r2SCAN meta-GGA predicts that NaHBrI (Pm, #6) (remark: doubtful) has a harmonic average of the effective mass of holes over crystal directions of 1.063 m_e.
r²SCAN+D3(BJ) predicts that AsSeBr (P6$_3$mc, #186) has a harmonic average of the effective mass of holes over crystal directions of 0.756 m_e.